formula; space group; case; theory; remark; workfunction [eV]; experiment
Nb3Mo4; C2/m; (100) surface, 10.1 Å film; DFT (PBEsol); -; 4.2; -
LaIrSi-type PtBaAs; -; (001) slab, 6.7 Å thick; DFT (PBEsol); -; 3.4; -
tetragonal NiPdGe; P4/nmm; (001) slab, 12.6 Å thick; DFT (PBE); -; 4.4; -
cubic NiH; Fm-3m; (001) slab, 5.6 Å thick; BLYP; -; 4.1; -
As2Te3; -; Se substituting for As (6-fold site) in a sheet, 1 in 12; DFT (PBEsol); -; 4.1; -
hexagonal Ag2Th; P6/mmm; (11-20) slab, 12.0 Å thick; DFT (LDA); -; 4.0; -
tetragonal TaHfB2; P4/mmm; (110) slab, 7.0 Å thick; r2SCAN+rVV10; -; 5.1; -
tetragonal FeTi2Hf; P4/mmm; (110) slab, 4.2 Å thick; DFT (PBE); doubtful; 4.0; -
orthorhombic W2GeSi3; Amm2; (010) slab, 4.6 Å thick; DFT (PBEsol); -; 4.7; -
δ-WN; P-6m2; (11-20) slab, 5.7 Å thick; DFT (PBE); -; 4.5; WN (phase not stated): work function 5 eV (capacitor top electrode material)
Li; -; (110)-oriented film, approximately 7 Å thick, with Ag on the outermost Li sites; DFT (LDA); -; 4.2; -
tetragonal ZnNa2; I4/mcm; (101) slab, 9.0 Å thick; PBE+D3(BJ); -; 2.8; -